Simulation summary

According to DD-PBE0 on HSE06 geometries, Sn on Al's site in alpha-Al2O3 [R-3c] (charge 0, spin 1/2, about C3 symmetry) (remark: this charge is never the stable one) has a total net spin on aluminum atoms of 0.01 electrons, a total net spin on oxygen atoms of 0.58 electrons and a total net spin on tin atoms of 0.41 electrons.
According to r²SCAN on HSE06 geometries, Al on Zr's site in monoclinic ZrO2 [P21/c] (charge 0, spin 1/2, about C1 symmetry) (remark: a lower, rearranged state exists) has a total net spin on aluminum atoms of -0.01 electrons, a total net spin on oxygen atoms of 1.04 electrons and a total net spin on zirconium atoms of -0.03 electrons.
According to DD-PBE0 on HSE06 geometries, the Al_Si–Al_Si complex in diamond cubic Si (charge -1, spin 1/2, about D3d symmetry) has a total net spin on aluminum atoms of 0.52 electrons and a total net spin on silicon atoms of 0.48 electrons.
According to HSE06, P on Al's site in wurtzite AlN [P63mc] (charge +1, spin 1/2, about Cs symmetry) (remark: this charge is never the stable one) has a total net spin on aluminum atoms of 0.22 electrons, a total net spin on nitrogen atoms of 0.41 electrons and a total net spin on phosphorus atoms of 0.37 electrons.
At the PBEsol on HSE06 geometries level, Al_Hf in HfO4Zr [Pc, No. 7] (polar orthorhombic phase, Hf and Zr in alternate (001) planes, charge +1, spin 1, about C1 symmetry) (remark: a lower, rearranged state exists) shows a total net spin on aluminum atoms of -0.01 electrons, a total net spin on hafnium atoms of -0.02 electrons, a total net spin on oxygen atoms of 2.05 electrons and a total net spin on zirconium atoms of -0.03 electrons.
At the HSE06 level, the Al_Ga–V_Ga complex in wurtzite GaN (charge 0, spin 3/2, about Cs symmetry) shows a total net spin on aluminum atoms of 0.00 electrons, a total net spin on gallium atoms of -0.05 electrons and a total net spin on nitrogen atoms of 3.05 electrons.
At the DD-PBE0 on HSE06 geometries level, the Al_Sn–V_O complex in rutile O2Sn [P42/mnm, No. 136] (charge +2, spin 1/2, about Cs symmetry) shows a total net spin on aluminum atoms of -0.01 electrons, a total net spin on oxygen atoms of 1.02 electrons and a total net spin on tin atoms of -0.01 electrons.
At the DD-PBE0 on HSE06 geometries level, the Al_Hf–H_i complex in m-HfO2 (charge -1, spin 1/2, about C1 symmetry) (remark: this charge is never the stable one) shows a total net spin on aluminum atoms of 0.00 electrons, a total net spin on hydrogen atoms of 0.01 electrons, a total net spin on hafnium atoms of 0.64 electrons and a total net spin on oxygen atoms of 0.36 electrons.
At the r²SCAN on HSE06 geometries level, the Al_Si–H_i complex in sinoite (N2OSi2) (charge +1, spin 1/2, about C1 symmetry) shows a total net spin on aluminum atoms of -0.01 electrons, a total net spin on hydrogen atoms of 0.00 electrons, a total net spin on nitrogen atoms of 0.91 electrons, a total net spin on oxygen atoms of 0.11 electrons and a total net spin on silicon atoms of -0.02 electrons.
According to DD-PBE0 on HSE06 geometries, the Al_Si–As_Si complex in low quartz (O2Si) (charge +1, spin 1/2, about C1 symmetry) (remark: HSE06, which gave the structure, may spread the hole too far) has a total net spin on aluminum atoms of -0.01 electrons, a total net spin on arsenic atoms of 0.00 electrons, a total net spin on oxygen atoms of 1.02 electrons and a total net spin on silicon atoms of -0.01 electrons.
At the HSE06 level, the Al_Si–O_i complex in beta-N4Si3 [P63/m, No. 176] (charge 0, spin 1/2, about C1 symmetry) shows a total net spin on aluminum atoms of 0.00 electrons, a total net spin on nitrogen atoms of 0.52 electrons, a total net spin on oxygen atoms of 0.47 electrons and a total net spin on silicon atoms of 0.02 electrons.
According to PBEsol on HSE06 geometries, the Al_Ti–V_O complex in rutile (O2Ti) (charge +2, spin 1/2, about C1 symmetry) has a total net spin on aluminum atoms of -0.01 electrons, a total net spin on oxygen atoms of 1.07 electrons and a total net spin on titanium atoms of -0.07 electrons.